DFT results

## FrOsF6 (R-3)
GGA-PBEsol results
remark: doubtful
conduction-band effective mass: 5.65 m_e

## Y6CoO12 (R-3)
GGA-PBEsol results
GH: 54.06 GPa
Young's modulus (Voigt–Reuss–Hill average): 145.1 GPa
elastic modulus C11: 229.7 GPa
elastic modulus C12: 141.8 GPa
elastic modulus C13: 97.89 GPa
elastic modulus C33: 246.7 GPa

## YAlO2S (P4mm, No. 99)
BLYP results
lowest zone-center optical phonon frequency (negative if imaginary): 186.4 cm^-1
relative permittivity εr (electronic contribution, averaged over directions): 4.453
mean long-wavelength refractive index: 2.110
optical birefringence (extraordinary minus ordinary): -0.004

## ordered W0.75Mo0.25S0.75Se1.25 (P3m1, No. 156), at 4.5 GPa
rVV10 results
remark: without LO-TO splitting
ω_max(Γ): 408 cm^-1

## NbVW2 (P4/mmm, No. 123)
SevenNet-l3i5 (machine-learned potential) results
remark: without LO-TO splitting
ω_max(Γ): 250 cm^-1

## ordered Cd0.5Hg0.5Se0.5Te0.5 (Pm, No. 6), [001] axis strained uniaxially by +0.8%
N12 results
lowest zone-center optical phonon frequency (negative if imaginary): 23.69 cm^-1

## ordered Mg0.5Hg0.5S (P-4m2, No. 115)
evGW@r2SCAN results
theoretical energy band gap: 2.53 eV

## ordered Mg0.25Cd0.75S0.5Se0.5 (R3m, No. 160), lattice parameters set to MgPb3S2Se2 values
r²SCAN results
theoretical min. direct gap: 0.964 eV

## Ta2GaC (R3m, No. 160)
GGA-PBEsol results
theoretical energy band gap: 0.00 eV

## InAl4AsSb4 (R3m), +1.5% uniaxial strain along [11-20]
HSE results
theoretical min. direct gap: 0.461 eV

## body-centered tetragonal indium
SCAN results
near-Fermi-level density of states (DOS, window half-width ≈ 0.2 eV): 0.417 states/eV per atom
Fermi-surface average of vF: 16.14 10⁵ m/s

## La3CoSn (Pm-3m, No. 221), biaxially strained by -1.6% in the (111) plane
HSE results
near-Fermi-level density of states (DOS, window half-width ≈ 0.2 eV): 0.586 states/eV per atom
strain energy per atom: 5.478 meV/atom
mean in-plane stress σ∥ (positive = tensile): -1.917 GPa

## TiMoGeSi3 (C2)
r²SCAN results
cell parameter a: 4.722 Å
unit-cell parameter b: 8.387 Å
lattice constant c: 4.880 Å
D_calc: 5.895 g/cm³
⟨dNN⟩: 2.520 Å
β (conventional cell): 118.8 degrees

## D019 Ti3Sn
optB88-vdW results
remark: without LO-TO splitting
ω_max(Γ): 257 cm^-1

## LaCo2BGe (I4mm)
r²SCAN results
out-of-plane (c-axis) ρλ product: 10.06 10⁻¹⁶ Ω m²

## Sc2InSe (R3m, No. 160)
r²SCAN results
near-Fermi-level density of states (DOS, window half-width ≈ 0.2 eV): 0.614 states/eV per atom
Fermi-surface average of vF: 3.451 10⁵ m/s
intraband plasma frequency ωp (isotropic average): 3.123 eV
ωp (basal plane): 3.369 eV
Drude plasma energy ħω_p along the c axis: 2.563 eV
orientationally averaged ρλ figure of merit: 20.81 10⁻¹⁶ Ω m²

## Nb6RhAu (Pm-3, No. 200)
HSE03 results
remark: without LO-TO splitting
ω_max(Γ): 282 cm^-1

## NaLaYAg (P4mm, No. 99)
GGA-PBEsol results
basal-plane resistivity scaling figure of merit (ρ0λ): 15.90 10⁻¹⁶ Ω m²
out-of-plane (c-axis) ρλ product: 26.07 10⁻¹⁶ Ω m²
Poisson's ratio (Voigt–Reuss–Hill average): 0.272
aggregate compressional wave velocity VP: 2.894 km s⁻¹
S-wave velocity of the polycrystalline material: 1.619 km s⁻¹
θD from elastic constants: 175.5 K

## BaCdAl (I4/mmm, No. 139)
GGA-PBEsol results
near-Fermi-level density of states (DOS, window half-width ≈ 0.2 eV): 0.620 states/eV per atom
GH: 16.90 GPa
Young's modulus (Voigt–Reuss–Hill average): 41.38 GPa
elastic modulus C11: 62.18 GPa
elastic modulus C12: 2.61 GPa
elastic modulus C13: 17.38 GPa

## Be2Cd3STe4 (Imm2, No. 44), at 4 GPa
GGA-PBEsol results
theoretical min. direct gap: 1.125 eV

## KIrSe2 (R3m, No. 160)
mBEEF results
volume per atom: 23.0 Å3/atom

## BaLaCoO4 (I4mm, No. 107)
r²SCAN results
near-Fermi-level density of states (DOS, window half-width ≈ 0.2 eV): 0.330 states/eV per atom
spin polarisation near the Fermi level: -47.30 %
largest local magnetic moment (spin contribution): 2.333 μB

## TiV2Ga3 (Cmmm, No. 65)
GGA-PBEsol results
lowest zone-center optical phonon frequency (negative if imaginary): 172.8 cm^-1

## ScZn3GaSe6 (R3m, No. 160)
r²SCAN results
remark: doubtful: the result may have an error that comes from the set-up or the analysis
average Se-site bond length (first coordination sphere): 2.575 Å